Simulation summary

Q: What does PBEsol on r2SCAN geometries give for Ga impurity in MoC (P$\bar{6}$m2) (Δμ$_{i}$ ≤ 0 and vacancy E$_{f}$ ≥ 0 as the only bounds on the rich limits, no limits from other compounds) (remark: the same calculation in r2SCAN missed its lab check)?
A: The equilibrium activation energy Q for diffusion via C vacancies in the Mo-rich limit, measured from its lowest-energy site is 3.77 eV and the activation energy for C-vacancy-mediated diffusion at equilibrium under C-rich conditions, referenced to the most stable site is 5.12 eV.